crystal; space group; system; theory; remark; result
anatase titanium dioxide; #141; aluminum dopant on a titanium site, total spin moment of 2 μB in the +1 charge state and 1 μB in the 0 charge state; r2SCAN meta-GGA; "the same atoms are lower as another defect; one charge would lose its carrier to a band"; "mass-weighted displacement ΔQ between the charge states (+1/0) 1.86 amu^½ Å; largest displacement of an atom between the charge states (+1/0) 0.14 Å"
monoclinic IGZO (InGaZnO₄); #10; nitrogen dopant on an oxygen site next to the zinc vacancy, no cation disorder, O site with first shell of 2 Ga + 2 Zn at mean distance 1.99 Å, net spin moment 2 μB in charge state +1 and 1 μB in charge state 0; DD-r2SCAN; one charge is never the lowest (negative U); "mass-weighted displacement ΔQ between the charge states (+1/0) 3.05 amu^½ Å; largest displacement of an atom between the charge states (+1/0) 0.17 Å"
near-interfacial O_i defect in an a-Al₂O₃/a-InGa₃Zn₂O₈ stack; -; 0.2 Å into amorphous Al₂O₃ from interface 1, bonded to 1 Ga + 1 O at charge +1 and to 2 Ga + 1 Zn at charge -2; HSE06 hybrid DFT; "one site in one model; a metastable level; its depth differs with its charge; this method missed its lab check; includes rebonding"; mass-weighted displacement ΔQ between the charge states (0/-1) 16.2 amu^½ Å
4H-silicon carbide; -; vanadium dopant on a silicon site next to the carbon vacancy, at h-C and h-Si lattice sites, total magnetization 2 μB for q = +1 and 1 μB for q = 0; r2SCAN meta-GGA; the spin is unsure; "mass-weighted displacement ΔQ between the charge states (+1/0) 1.35 amu^½ Å; largest displacement of an atom between the charge states (+1/0) 0.12 Å"
sphalerite-type cadmium telluride; -; technetium dopant on a cadmium site, total spin moment of 4 μB in the +1 charge state and 5 μB in the 0 charge state; HSE06 hybrid DFT; the spin is unsure; "mass-weighted displacement ΔQ between the charge states (+1/0) 6.41 amu^½ Å; largest displacement of an atom between the charge states (+1/0) 0.18 Å"
ordered Hf₀.₅Zr₀.₅O₂; #7; tungsten dopant on a hafnium site next to hydrogen in an interstitial position, total magnetization (μB): 1 for q = 0, 2 for q = -1, metastable minimum for q = -1; HISS; -; "mass-weighted displacement ΔQ between the charge states (0/-1) 4.61 amu^½ Å; largest displacement of an atom between the charge states (0/-1) 0.60 Å"
sapphire (alumina); -; tellurium dopant on an oxygen site, total spin moment of 0 μB in the +4 charge state and 1 μB in the +3 charge state; HSE06 hybrid DFT; "it has rearranged away from the named sites; one charge is never the lowest (negative U); an unsure charge correction"; "mass-weighted displacement ΔQ between the charge states (+4/+3) 2.94 amu^½ Å; largest displacement of an atom between the charge states (+4/+3) 0.23 Å"
an O vacancy near the interface of amorphous La2O3 on amorphous HfO2; -; 2.2 Å into the amorphous HfO2 from interface 2, at a site bonded to 4 Hf; HSE06 hybrid DFT; "one site in one model; the defect moves or rebonds away from this site; not converged with the cell's size; a lower structure may be missing; this method missed its lab check; includes rebonding"; mass-weighted displacement ΔQ between the charge states (+2/0) 23.7 amu^½ Å
beta-gallium oxide; #12; nitrogen dopant on an oxygen site next to the gallium vacancy, Ga site: 4-fold O coordination, mean distance 1.84 Å, O site: 3-fold Ga coordination, mean distance 1.87 Å, net moment 1 μB (q = -1) and 0 μB (q = -2), metastable geometry for q = -2; r2SCAN meta-GGA; one charge is never the lowest (negative U); "mass-weighted displacement ΔQ between the charge states (-1/-2) 4.74 amu^½ Å; largest displacement of an atom between the charge states (-1/-2) 0.49 Å"
monoclinic HfO2; P21/c; N on O's site next to N on O's site, on the O site with 3 Hf neighbours at a mean 2.08 Å and the O site with 3 Hf neighbours at a mean 2.08 Å, net spin 0 μB at charge 0 and 1 μB at charge -1, in a metastable form at charge -1; HISS; "it has rearranged away from the named sites; one charge is never the lowest (negative U)"; "mass-weighted displacement ΔQ between the charge states (0/-1) 3.92 amu^½ Å; largest displacement of an atom between the charge states (0/-1) 0.30 Å"
quartz (silica); #154; germanium dopant on a silicon site next to sodium in an interstitial position, total magnetization (μB): 0 for q = +1, 1 for q = 0, metastable minimum for q = 0; DD-r2SCAN; one charge is never the lowest (negative U); "mass-weighted displacement ΔQ between the charge states (+1/0) 5.42 amu^½ Å; largest displacement of an atom between the charge states (+1/0) 0.48 Å"
zinc blende gallium arsenide; -; gallium vacancy next to hydrogen in an interstitial position, total spin moment of 1 μB in the -1 charge state and 0 μB in the -2 charge state; HSE06 hybrid DFT; -; "mass-weighted displacement ΔQ between the charge states (-1/-2) 2.46 amu^½ Å; largest displacement of an atom between the charge states (-1/-2) 0.10 Å"
rutile tin dioxide; -; carbon dopant on an oxygen site, total spin moment of 0 μB in the 0 charge state and 1 μB in the -1 charge state; HISS; "one charge is never the lowest (negative U); a lower electronic state was found"; "mass-weighted displacement ΔQ between the charge states (0/-1) 2.02 amu^½ Å; largest displacement of an atom between the charge states (0/-1) 0.09 Å"
zinc blende Si₀.₅Ge₀.₅; -; phosphorus dopant on a germanium site next to the silicon vacancy, ordered compound, not a random alloy, M_tot(q = 0) = 1 μB, M_tot(q = -1) = 2 μB; HISS; the spin is unsure; "mass-weighted displacement ΔQ between the charge states (0/-1) 4.11 amu^½ Å; largest displacement of an atom between the charge states (0/-1) 0.25 Å"
wurtzite GaN; P63mc; interstitial Ta, net spin 1 μB at charge +2 and 0 μB at charge +1, in a metastable form at charge +2; DD-r2SCAN; the same atoms are lower as another defect; "mass-weighted displacement ΔQ between the charge states (+2/+1) 6.42 amu^½ Å; largest displacement of an atom between the charge states (+2/+1) 0.42 Å"
hexagonal lanthanum oxide; #164; tin dopant on a lanthanum site, total magnetization (μB): 0 for q = +1, 1 for q = 0, metastable minimum for q = +1; HISS; one charge is never the lowest (negative U); "mass-weighted displacement ΔQ between the charge states (+1/0) 3.74 amu^½ Å; largest displacement of an atom between the charge states (+1/0) 0.21 Å"
silicon-I; -; substitutional antimony atom next to carbon in an interstitial position, total spin moment of 0 μB in the +1 charge state and 1 μB in the 0 charge state; HISS; -; "mass-weighted displacement ΔQ between the charge states (+1/0) 1.81 amu^½ Å; largest displacement of an atom between the charge states (+1/0) 0.28 Å"
N vacancy near the interface of SiO2 on Si3N4 (model 2); -; 4.9 Å from interface 2 in a-Si₃N₄, coordinated by 3 Si; HSE06 hybrid DFT; "one site in one model; the glass itself may hold the carrier; not converged with the cell's size; this method missed its lab check; includes rebonding"; mass-weighted displacement ΔQ between the charge states (-1/-3) 9.1 amu^½ Å
α-beryllium oxide; -; boron dopant on a beryllium site, total magnetization (μB): 1 for q = -2, 0 for q = -3, metastable minimum for q = -2; HISS; one charge is never the lowest (negative U); "mass-weighted displacement ΔQ between the charge states (-2/-3) 4.26 amu^½ Å; largest displacement of an atom between the charge states (-2/-3) 0.74 Å"
hydrogen at an interstitial site near the junction of orthorhombic-phase HfO₂(100) and amorphous SiO₂; -; site in a-SiO₂ at 6.4 Å from interface no. 1, bound to 1 O in the +1 state and to 1 Si in the -1 state; HSE06 hybrid DFT; "one site in one model; its depth differs with its charge; this method missed its lab check; includes rebonding"; mass-weighted displacement ΔQ between the charge states (+1/-1) 9.5 amu^½ Å
monoclinic zirconia; #14; palladium dopant on a zirconium site, total magnetization (μB): 1 for q = -1, 0 for q = -2, metastable minimum for q = -1; HSE06 hybrid DFT; -; "mass-weighted displacement ΔQ between the charge states (-1/-2) 4.43 amu^½ Å; largest displacement of an atom between the charge states (-1/-2) 0.36 Å"
tetragonal strontium titanate; #140; aluminum dopant on a titanium site, total spin moment of 1 μB in the 0 charge state and 0 μB in the -1 charge state; HISS; "one charge is never the lowest (negative U); depends on the cell's size; may include a distortion of the host itself"; "mass-weighted displacement ΔQ between the charge states (0/-1) 2.56 amu^½ Å; largest displacement of an atom between the charge states (0/-1) 0.17 Å"
zinc-blende ZnSe; F-43m; Se on Zn's site, net spin 0 μB at charge 0 and 1 μB at charge -1; HSE06 hybrid DFT; -; "mass-weighted displacement ΔQ between the charge states (0/-1) 8.24 amu^½ Å; largest displacement of an atom between the charge states (0/-1) 0.69 Å"
cubic Y2O3; Ia-3; N on O's site, net spin 2 μB at charge +3 and 1 μB at charge +2; DD-r2SCAN; "it has rearranged away from the named sites; one charge is never the lowest (negative U)"; "mass-weighted displacement ΔQ between the charge states (+3/+2) 2.52 amu^½ Å; largest displacement of an atom between the charge states (+3/+2) 0.18 Å"